First-principles data

Hf$_6$PdIn$_2$ (P$\bar{6}$2m); LDA; density of states N(E) averaged over approximately E$_F$ ± 0.4 eV 1.001 states/eV per atom
C15 YbIr$_2$, neutral Ir vacancy, 24-atom cell, Yb-rich; MACE-MPA-0 (machine-learned potential); E$_f$ 0.66 eV
Ca$_2$AgAl$_7$ (P4mm), neutral Ca-on-Al antisite (site 1 of 5), 40-atom cell, from the pure elements; PBEsol; E$_f$ 1.90 eV
Pd3NiSe8 (C2/m); HSE06+D3(BJ); density of states N(E) averaged over approximately E$_F$ ± 0.4 eV 0.285 states/eV per atom
Mg2GeO4 (Fd-3m), Lu substituting for Mg, 1 in 8; mBEEF (remark: doubtful: it includes the strain energy of another functional's geometry); ΔE$_{sub}$ 1.10 eV
Ag$_2$HgGeTe$_4$ (I$\bar{4}$2m), (100) facet, 15.8 Å film; HSE06; calculated minimum direct band gap 1.099 eV
Mg$_2$Cd$_2$HgS$_5$ (Cm); PBEsol; mean atomic volume 23.9 Å^3/atom
MgLa$_2$ZrO$_6$ (P2$_1$/c), (010) facet, 8.6 Å film; HSE06; ⟨d$_{NN}$⟩ 2.097 Å; slab thickness between the outermost nuclei 7.614 Å; shortest interatomic distance 1.962 Å
CuTiZrS$_4$ (Imma); HISS; density of states N(E) averaged over approximately E$_F$ ± 0.4 eV 0.355 states/eV per atom
ordered CdS$_{0.2}$Se$_{0.8}$ (I$\bar{4}$m2); PET-MAD-S 1.6 (machine-learned potential) (remark: without LO-TO splitting); highest optical phonon frequency at Γ 258 cm⁻¹
Hf2Ta5MoC6 (P1), neutral Ta vacancy (site 4 of 5), 28-atom cell, from the pure elements; HSE06 (remark: doubtful: it includes the strain energy of another functional's geometry); E$_f$ 5.80 eV
Nb$_2$Cu (P4/nmm), (100) facet, 8.1 Å film; vdW-DF-cx; density of states N(E) averaged over approximately E$_F$ ± 0.2 eV 0.841 states/eV per atom